gas-phase ion-pair formation e⁻ + Mg(allyl) → Mg⁺ + allyl⁻ + e⁻; PBE0-D3(BJ)//ωB97X-D3(BJ) (remark: not checked against measurements); 0 K thermochemical threshold energy: 7.81 eV
amorphous InGaZnO$_4$ generated with a cooling rate of 270 K/ps, O atom (bonded to 2 In and 1 Zn; 3.32 Å from the defect) at interstitial H (charge +1; as a hydroxyl; nearest metals Zn at 2.3 Å, In at 2.5 Å, Zn at 2.8 Å, In at 2.9 Å and Zn at 3.1 Å); LAK on r2SCAN geometries (remark: such values missed their lab check; a learned potential made the glass); NQCC C_Q for ¹⁷O: 4.73 MHz
β-Si3N4(0001) with 6.0 NH2 and 6.0 NH per nm², adsorbed product of the step N-H* + Hf(OtBu)4 → N-Hf(OtBu)3* + tBuOH, coverage 0.67 per nm²; r2SCAN on r2SCAN+rVV10 geometries (remark: the product may have lower forms); adsorbate-induced vacuum level shift relative to the adsorbate-free surface: 0.22 eV
cyclo[CCH$_2$CH$_2$CHCCHCH$_2$CH]* on Ir(111); r2SCAN+rVV10//rev-vdW-DF2 (remark: the same calculation in rev-vdW-DF2 missed its lab check); E$_f$ (vs. CH$_4$(g), H$_2$(g)): 7.07 eV
bixbyite In$_2$O$_3$ (Ia$\bar{3}$), vacant O site, lowest-energy configuration for each charge state; r2SCAN meta-GGA (remark: not checked against measurements); minimum principal component of the elastic dipole tensor, charge state +2, Fermi level at the valence band maximum (positive for expansion): 2.4 eV; elastic dipole tensor, middle principal component, q = +2, E$_F$ at VBM, positive if the defect expands the lattice: 4.6 eV; largest principal value of the elastic dipole tensor in charge state +2 with the Fermi level at the VBM (positive for lattice expansion): 6.2 eV
amorphous TiO2 with 4.1 OH per nm², reaction Ru(C6H6)(chd) → Ru(C6H6)* + chd (Ru(C6H6)(chd) = (benzene)(1,3-cyclohexadiene)ruthenium), 1.46 nm² cell; HSE06-D3(BJ)//r2SCAN+rVV10 (remark: not checked against measurements; its electronic state is in doubt; one patch of a glass that a learned potential made; other bonds change too); reaction energy including product desorption, relative to the separated reactants: 1.11 eV
gas-phase dissociative electron attachment e⁻ + HfCpMe → HfMe⁻ + Cp; PBE0-D3(BJ)//ωB97X-D3(BJ) (remark: not checked against measurements); 0 K thermochemical threshold energy: 4.17 eV
gas-phase reaction Ta(allyl)Cl4 → TaCl4 + allyl; ωB97M(2)//PBE0-D3(BJ) (remark: not checked against measurements); ΔH$_{diss}$(298 K) of the bond: 194.2 kJ/mol
clean (100)-oriented TiN surface, reaction RuO4 → RuO3* + O* at a full inhibitor layer of 1,2,4-triazole (bound by triazole → C2H2N3* + ½ H2; 5.6 per nm²), less one molecule per cell,, slab cell with a surface area of 1.78 nm²; r2SCAN+rVV10 (remark: not checked against measurements); ΔE, separated reactants → adsorbed products: -5.09 eV
dissociation of adsorbed HCHO into adsorbed HCO and H on Ru(10$\bar{1}$1); optB88-vdW//rev-vdW-DF2 (remark: not checked against measurements); energy of reaction with all species adsorbed separately: -0.47 eV
amorphous In-Ga oxide (In:Ga = 1:5), O atom (neighbours Ga at 1.79 Å (which has 4 O), Ga at 1.82 Å (4 O); 3.7 Å from the defect) at an O vacancy (charge +2; the missing O was bonded to 4 Ga; nearest metals Ga at 2.2 Å, Ga at 2.2 Å, Ga at 2.5 Å, Ga at 2.7 Å and Ga at 3.5 Å); r2SCAN meta-GGA (remark: not checked against measurements; a learned potential made the glass; without the cell's charged background, about 0.2 eV higher per unit of positive charge; with the core hole its sign may differ); initial-state contribution to the O 1s binding energy shift from the average over O atoms in the defect-free film: -0.84 eV; change in the atom's initial-state O 1s binding energy on introducing the defect: -0.94 eV
an O vacancy near the interface of amorphous Al2O3 on amorphous InGaZnO4, 1.5 Å into the amorphous InGaZnO4 from interface 1, at a site bonded to 1 Ga + 2 In; r2SCAN meta-GGA (remark: one site in one model; a nearby site is lower; a lower state of another sort isn't counted; the carrier is trapped on other atoms nearby; a lower structure may be missing; the same calculation in HSE06 missed its lab check); effective U for charge state +1: -0.14 eV
solid Ga(iPr-amd)3, molecular crystal, space group R3, 1 formula unit per primitive cell, hypothetical packing copied from the In analogue, an ordered model of a disordered crystal; PBE0-D4//rev-vdW-DF2 (remark: the same calculation in rev-vdW-DF2 missed its lab check on differences between like compounds; melting and decomposition are ignored; this method overstates metal-organics' vapor pressures, on average over tenfold); log10(p$_{vap}$/Pa) at 25 °C: -0.8; log10(p$_{vap}$/Pa) at 125 °C: 4.1; log10(p$_{vap}$/Pa) at 175 °C: 5.7; log10(p$_{vap}$/Pa) at 225 °C: 7.0; equilibrium sublimation temperature at p = 1 Torr: 350 K
Al$_2$O$_3$(0001) (α phase, clean surface), C atom (bonded to 3 H and Ga; C-Ga 1.99 Å) of intact adsorbed GaMe3, areal coverage of 0.73 per square nanometer; PBEsol ΔSCF on r2SCAN+rVV10 geometries (remark: its lab check passed, but had no case like this; at best metastable, as a reacted form is lower); C 1s XPS peak position on a binding-energy scale zeroed at the adsorbate-free surface's vacuum level and calibrated with one measured line: 289.66 eV
cubic BN (F$\bar{4}$3m), substitutional Ni impurity at the B site, lowest-energy configuration for each charge state; HSE06 hybrid DFT (remark: not checked against measurements); minimum principal component of the elastic dipole tensor, charge state +1, Fermi level at the valence band maximum (positive for expansion): 14.2 eV; elastic dipole tensor, middle principal component, q = +1, E$_F$ at VBM, positive if the defect expands the lattice: 23.2 eV; largest principal value of the elastic dipole tensor in charge state +1 with the Fermi level at the VBM (positive for lattice expansion): 23.2 eV
clean, distorted cubic TaN(100) surface, Cl atom (bonded to Ta of the surface; Cl-surface Ta 2.35 Å) of reacted Cl2 (split into 2 × Cl (on Ta)), areal coverage of 0.65 per square nanometer; r2SCAN on r2SCAN+rVV10 geometries (remark: the thin slab distorts; the surface is metastable, as it has a lower form; other products may be lower); net Bader charge of the chlorine atom in the ground state: -0.65 e; Cl Bader charge (core-hole state, incl. hole charge): 0.00 e; core-hole-induced increase in the adsorbate's Bader electron count (overestimates CT): 0.39
Si(GeH$_3$)$_2$(OH)-SiH$_3$ + H$_2$O$_2$ reaction in water (Si-Si bond oxidation, SiGe cluster model), 3 additional explicit water molecules, 1 M etchant, stepwise oxidation; B3LYP-D4/C-PCM (remark: this method missed its lab check); free-energy increase ΔG at 25 °C between the two states identified by ωB97M-V as setting the barrier: 102.3 kJ/mol
gas-phase dissociative ionization e⁻ + GaMe2I → GaMeI + CH3⁺ + 2 e⁻; ωB97M-V//ωB97X-D3(BJ) (remark: not checked against measurements); 0 K thermochemical threshold energy: 12.87 eV
AlN(10-10), with one F on each top Al and one H on each top N, band of the Al-F stretch of F bonded to Al (one mode per cell), A$_{cell}$ = 0.9 nm²; DFT (PBEsol); d$_{avg}$ of the bonds involved in the stretching mode: 1.676 Å
p(2×2) asymmetric-dimer structure of clean Si(100), reaction GeH4 → GeH3* + H*, slab cell with a surface area of 1.18 nm²; rev-vdW-DF2//r2SCAN+rVV10 (remark: not checked against measurements); ΔE, separated reactants → adsorbed products: -2.14 eV
hydroxylated α-cristobalite SiO$_2$(101) with 4.9 single silanols per nm², reaction O-SiMe2(NMe2)* + O → O-SiMe(NMe2)(CH2)* + OH (hydrogen abstraction by a radical; following O-H* + SiMe2(NMe2)2 → O-SiMe2(NMe2)* + HNMe2; the grafted Si is bonded to one O of the surface), lateral cell area of 1.63 nm²; r2SCAN+rVV10 (remark: not checked against measurements); E$_{rxn}$ (separated products vs. separated reactants): 0.07 eV; E$_{rxn}$ at the most stable site found (separated products vs. separated reactants): -0.19 eV
AlI adsorbed on the Al-terminated θ-CuAl$_2$(001) surface; detailed balance with unit sticking on RPBE//rev-vdW-DF2 (remark: the same calculation in rev-vdW-DF2 missed its lab check on binding energies); log10 of the thermal desorption rate constant k$_{des}$ in s⁻¹ at 200 °C: 0.7; log10 of the thermal desorption rate constant k$_{des}$ in s⁻¹ at 300 °C: 3.3; log10 of the thermal desorption rate constant k$_{des}$ in s⁻¹ at 400 °C: 5.1
3C-GaP, Ga self-interstitial, lowest-energy configuration for each charge state; DD-r2SCAN (remark: not checked against measurements); relaxation volume ΔV$_{rel}$ of the +1 charge state, Fermi energy at the valence band edge: 18.8 Å3; ΔV$_{rel}$ (q = +1, E$_F$ = E$_C$): 16.0 Å3; biaxial strain coefficient of the formation energy ((001) plane, tensile strain positive) in charge state +1, Fermi energy at the valence-band maximum: -122 meV/%; dE_f/dε (uniaxial stress ∥ [110], tensile ε > 0, q = +1, E$_F$ = E$_{VBM}$): -60 meV/%
surface reaction C$_2$H$_5$(ads) + O(ads) → CH$_3$CH(ads) + OH(ads) on Mo(111); rev-vdW-DF2 (remark: not checked against measurements); energy of reaction with all species adsorbed separately: 0.59 eV